HSE06 gives the point defect Al_Pt in 1T-platinum ditelluride (1 in every 9 substituted) (remark: doubtful: it includes the strain energy of another functional's geometry) a ΔE_sub of 0.21 eV.
rVV10 gives the point defect Se_C in Ag1 C1 N1 O1 (P2_1/m, #11) (1 in every 8 substituted) a ΔE_sub of 2.71 eV.
r2SCAN gives the point defect Mn_V in Au1 Pd1 S4 V2 (P-3m1, #164) (1 in every 8 substituted) a ΔE_sub of 1.98 eV.
r2SCAN gives the point defect Si_Ga (site 3 of 6) in Al1 As1 Ga6 P6 (R3m, #160) (1 in every 18 substituted) a ΔE_sub of 1.83 eV.